Computed values

Within DFT (r2SCAN), a Si dangling bond (backed by three O) with added F near the interface of SiO2 on Si0.5Ge0.5(001) strained to Si (3.2 Å from interface 2 on the amorphous SiO$_{2}$ side) (remark: one site in one model; the site was built around H, so may be tight; a lower structure may be missing; not checked against measurements) is found to have a defect passivation energy with a reservoir of F$_{2}$ molecules and a mid-gap Fermi level in Si$_{0.5}$Ge$_{0.5}$ (negative for an exothermic reaction) of -6.18 eV and a reaction energy for defect + HF → passivated defect + 1/2 H$_{2}$ (negative if exothermic), Fermi level at midgap of Si$_{0.5}$Ge$_{0.5}$ of -3.36 eV.